DFT results

r²SCAN+rVV10 predicts that an isolated slab with 6 metal-atom layers built from bulk antipolar Pbca Hf<sub>0.5</sub>Zr<sub>0.5</sub>O<sub>2</sub> in the (100) orientation (bare 2×1 slab, Hf and Zr on alternating cation planes, indices based on a 10.0 × 5.2 × 5.1 Å unit cell) (remark: not checked against measurements) has a mean nearest-neighbor cation–anion distance in cation layer 1 from the surface (two-face average) of 2.061 Å, a mean nearest-neighbor cation–anion distance in cation layer 2 from the surface (two-face average) of 2.132 Å and a mean nearest-neighbor cation–anion distance in cation layer 3 from the surface (two-face average) of 2.139 Å. r²SCAN+rVV10 predicts that a free-standing (101) slab of polar orthorhombic (Pca21) ZrO<sub>2</sub> with 12 cation layers (polarization along c, per 37 Å² cell: 3 H<sub>2</sub>O on each side, 1 H⁺ removed from the positive side and added to the negative side) (remark: not checked against measurements) has an avg. bond length (cation layer no. 1 from the +P surface) of 2.113 Å, an avg. bond length (cation layer no. 2 from the +P surface) of 2.177 Å, an avg. bond length (cation layer no. 3 from the +P surface) of 2.148 Å, an avg. bond length (cation layer no. 4 from the +P surface) of 2.150 Å, an avg. bond length (cation layer no. 5 from the +P surface) of 2.149 Å and an avg. bond length (cation layer no. 6 from the +P surface) of 2.148 Å. r²SCAN+rVV10 predicts that a free-standing (111) slab of polar orthorhombic (Pca21) HfO<sub>2</sub> with 5 cation layers (c-axis polarization, per 45 Å² cell: 1 extra OH⁻ on the positive side, 1 extra H⁺ on the negative side) (remark: not checked against measurements) has an avg. bond length (cation layer no. 1 from the +P surface) of 2.135 Å, an avg. bond length (cation layer no. 2 from the +P surface) of 2.131 Å, an avg. bond length (cation layer no. 3 from the +P surface) of 2.131 Å, an avg. bond length (cation layer no. 4 from the +P surface) of 2.130 Å and an avg. bond length (cation layer no. 5 from the +P surface) of 2.110 Å.